hybrid DFT (HSE06) gives the (100) surface of tetragonal Cs2PbCl2At2 [I4/mmm, #139] (5.7 Å film) a calculated band gap of 3.68 eV.
DFT (r2SCAN) predicts that the (100) surface of tetragonal MgZn2Se3 [I-4m2, #119] (10.1 Å film) has a surface energy of 0.46 J/m².
DFT (r2SCAN) gives W_Cd in tetragonal cadmium indate (CdIn2O4) [I4_1/amd, #141] (1 in 4) an a-axis length of 6.531 Å, a lattice parameter c of 9.276 Å, an avg. dopant–NN distance (4 neighbors) of 1.956 Å and an atomic volume change ΔΩ/Ω_0 of 1.621 %.
DFT (r2SCAN) predicts that Nb substituting for Ga in Ga2S2Te [I41md] (1 in 16) has a cell spin magnetic moment of 2 Bohr magnetons and a largest atomic spin magnetic moment of 1.224 Bohr magnetons.
DFT-PBEsol gives tetragonal TlAlPo2 [I4/mcm, #140] a bulk elastic modulus of 28 GPa.
hybrid DFT (HSE06) predicts that In5AlNP5 [Cm] has a calculated maximum bandgap in the neighbourhood of the Fermi energy of 0.232 eV and a calculated energy of the lowest unoccupied state relative to the highest occupied state of 0.232 eV.
DFT (r2SCAN) gives the (001) surface of orthorhombic LaCrS3 [Pnma, #62] (13.0 Å film) a surface energy of 0.84 J/m².
HSEsol gives the (010) surface of orthorhombic ScIn2N3 [Immm, #71] (9.3 Å film) an electron affinity of 3.03 eV.